[r2SCAN+rVV10//rev-vdW-DF2] reaction HI* → H* + I* on Ru(0001) precovered with 1.3 dmpd per nm², 1.59 nm² cell, dmpd: 2,4-dimethylpentadienyl (remark: not checked against measurements; an adsorbed state may be short-lived): reaction energy (each species adsorbed separately) = -2.47 eV